According to GGA-PBEsol, Cu [Fm-3m] (remark: doubtful) has a bulk modulus B of 176 GPa. In the lab, it shows a bulk modulus of 138 GPa (293 K). According to PET-OMat-S (machine-learned potential), HgMnAl4Se8 [F-43m] (remark: not the ground state) has a bulk modulus B of 64 GPa. According to r2SCAN+D3(BJ), Zn4TeSe3 [P-43m] has a bulk modulus B of 64 GPa. According to PET-OMat-S (machine-learned potential), ordered Cd₀.₂Hg₀.₂Zn₀.₆Te [No. 8] has a bulk modulus B of 39 GPa.